cubic IrNi4Zr (space group F-43m) | r²SCAN | density of states at the Fermi level with spin-orbit coupling: 0.59 per eV per atom | cohesion energy calculated with SO coupling: 5.43 eV per atom
tetragonal Cu4BaSbAs2 (space group P4/mmm) | r²SCAN | (ρλ)_max (worst transport axis): 38.5 ×10⁻¹⁶ Ω m²
triclinic V5NaBr12 (space group P1) | r²SCAN+U+rVV10 | CBM effective mass: 17.00 m_0
La8Co3Pt2 (space group C2/m) | r²SCAN | average QTAIM atomic volume of La: 29.2 Å3 | average QTAIM atomic volume of Co: 24.9 Å3 | average QTAIM atomic volume of Pt: 41.3 Å3
triclinic Re2VSe4 (space group P1) | r²SCAN | density of states at the Fermi level with spin-orbit coupling: 0.06 per eV per atom
orthorhombic GaLiRb2As2 (space group Ibam) | r²SCAN+rVV10 | hole eff. mass (a direction): 0.44 m_0 | hole effective mass along the c axis: 0.99 m_0 | hole effective mass along the b axis: 7.8 m_0
triclinic C5H18B9N (space group P-1) | r²SCAN+rVV10 | C 2p PDOS per atom integrated over occupied states: 2.9 | centre of gravity of the occupied C 2p states with respect to the top of the valence band: -5.33 eV | H 1s PDOS per atom integrated over occupied states: 0.8 | centre of gravity of the occupied H 1s states with respect to the top of the valence band: -4.50 eV | B 2p PDOS per atom integrated over occupied states: 2.3 | centre of gravity of the occupied B 2p states with respect to the top of the valence band: -3.68 eV
Pt2GeSi (space group Pmc21) | r²SCAN | electric field gradient V_zz at Ge: -6.75 ×10²¹ V/m² | Ge-site field-gradient asymmetry parameter: 0.92 | Ge NQCC (absolute value): 32.0 MHz | highest Ge NQR frequency: 4.94 MHz | electric field gradient V_zz at Si: 3.84 ×10²¹ V/m² | Si-site field-gradient asymmetry parameter: 0.89
monoclinic C6H6S6 (space group P21/c) | r²SCAN+rVV10 | rigidity modulus: 6.7 GPa | elastic modulus: 17.3 GPa | ν: 0.29 | ρ_calc: 1.89 g/cm3 | incompressibility K: 13.9 GPa | universal anisotropy index A^U: 2.2
hexagonal SnPtYb (space group P-62m) | r²SCAN (remark: metallic, and in good metals electrons carry most of the heat) | B/G ratio: 3.12 | longitudinal sound velocity: 3.40 km s⁻¹ | sound velocity v_T (shear mode): 1.61 km s⁻¹ | average speed of sound: 1.81 km s⁻¹ | Debye temperature θ_D: 194 K | minimum phonon thermal conductivity: 0.48 W/mK
monoclinic RhNb2S6 (space group C2/m) | r²SCAN+rVV10 | orbital-resolved DOS at E_F for Rh 4d (eV⁻¹ per Rh atom): 0.56 | orbital-resolved DOS at E_F for Nb 4d (eV⁻¹ per Nb atom): 0.18 | orbital-resolved DOS at E_F for S 3p (eV⁻¹ per S atom): 0.15
orthorhombic In9Au2Ba3 (space group Immm) | r²SCAN | hyperbolic bandwidth: 0.00 eV | interband ε_2 averaged over 800–2500 nm: 46